## HfZrO4 [P4/mmm], under an applied pressure of 5 GPa
HSE06@PBE results
calculated bandgap energy: 5.38 eV

## AlAsO4 [I-4], +1.6% biaxial strain parallel to (001), zero out-of-plane strain
HSE06@PBE results
calculated bandgap energy: 6.30 eV

## ScAlO3 [R3c], +2% uniaxial strain along [1-100]
SCAN results
calculated bandgap energy: 5.19 eV

## VHfBa2O6 [P4/mmm], constrained to the Ba2TiVO6 lattice
rSCAN results
calculated bandgap energy: 0.00 eV